DFT results

Q: What does HISS give for EuSi2 (europium disilicide) in I4_1/amd?
A: The net magnetic moment μ is 2.34 μB per atom.

Q: What does HSE06 give for Sr3SnTe4 in Pmm2 (+1% axial strain in the [001] direction)?
A: The maximum first-shell bond length around tin is 3.616 Å and the average transverse strain is -0.263 %.

Q: What does SevenNet-0 (machine-learned potential) give for PtMn7 in P-6m2 (remark: without LO-TO splitting)?
A: The highest-frequency Γ mode without LO–TO splitting is 346 1/cm.

Q: What does PBEsol give for Cu5PtNi2 in I4/mmm?
A: The density of states within about 0.2 eV of the Fermi energy is 0.806 states/eV per atom, the modulus of rigidity (Hill average) is 68.05 GPa, the Young's modulus (Voigt–Reuss–Hill average) is 183.3 GPa, the elastic tensor component C11 is 253.5 GPa, the elastic tensor component C12 is 165.0 GPa and the elastic tensor component C13 is 179.0 GPa.

Task: estimate the PBEsol result for Cr5NiTe8 in P2/m ((001) plane strained biaxially by -0.5%).
Answer: density of states within about 0.4 eV of the Fermi energy 0.510 states/eV per atom, near-EF spin polarization 35.44 %, largest single-site spin moment (m_max) 2.990 Bohr magnetons, total energy per atom referenced to zero strain 0.379 meV per atom and average in-plane normal stress (+ tensile, − compressive) -0.483 GPa

Q: What does PBEsol give for HfRh5 in Cmmm ((100) plane strained biaxially by +1.5%)?
A: The density of states within about 0.2 eV of the Fermi energy is 1.167 states/eV per atom, the total energy per atom referenced to zero strain is 7.039 meV per atom and the average in-plane normal stress (+ tensile, − compressive) is 5.161 GPa.

Task: estimate the CAM-B3LYP+SOC result for ordered Sr0.5Ca0.5CrO4 in I-4m2.
Answer: bulk modulus B 70 GPa

Task: estimate the r²SCAN result for In4NP2As in C2.
Answer: energy measured from that of the Pmm2 ordering with an unlike-pair fraction of 29% -26.94 meV per atom